Simulation summary

PBEsol predicts that W diffusion along the coincidence interface of Mo(110) with Si-terminated 3C-SiC(111) (matched at 6:5 surface cells, rotated by 19.5°, SiC strained by 2.3% and 0.2%) (remark: the same calculation in r2SCAN missed its lab check; an idealized interface; may depend on the cell's width) has a vacancy-mediated migration barrier of substitutional W on Mo sites along [-111], as an W–vacancy pair of 2.25 eV, a vacancy-mediated migration barrier of substitutional W on Mo sites along [1-12], as an W–vacancy pair of 2.25 eV, a barrier to tungsten migration by an interstitial or interstitialcy mechanism along [-111] of 1.37 eV and a barrier to tungsten migration by an interstitial or interstitialcy mechanism along [1-12] of 2.07 eV.